Calculated properties

compound & symmetry & theory & remark & formation energy from the elements [eV/atom] \\
\hline
AgZn5 & Cmmm & DFT-r2SCAN & - & 0.02 \\
MnNi5Ga4 & P4/mmm & BEEF-vdW & - & -0.32 \\
InAl$_{2}$BP$_{4}$ & Imm2, #44 & MACE-MPA-0 (machine-learned potential) & - & 0.00 \\
Ta$_{6}$C & P-31m, #162 & MS-PBEl & - & -0.04 \\
CuZn$_{2}$GaTe$_{4}$ & I-42m, #121 & DFT-r2SCAN & - & -0.46 \\
Pb$_{4}$HgS$_{4}$Te & I4/m, #87 & mBEEF & doubtful: it includes the strain energy of another functional's geometry & -0.38 \\
elpasolite Cs$_{2}$ScAgBr$_{6}$ & - & DFT-HSE06 & - & -1.74 \\
ScHfAl$_{4}$ & F-43m, #216 & AM05 & - & -0.47 \\